First-principles data

| compound | space group | case | functional | E_vac − E_VBM [eV] |
|---|---|---|---|---|
| AgBSe₂ (001) surface | P1̄ | Se-terminated, with Se and B beneath, from the bulk band edges | HSE06 | 5.74 |
| Ba₂HfO₄ (100) surface | I4/mmm | Ba₂HfO₄-terminated, with Ba₂HfO₄ beneath, from the bulk band edges | r²SCAN | 4.23 |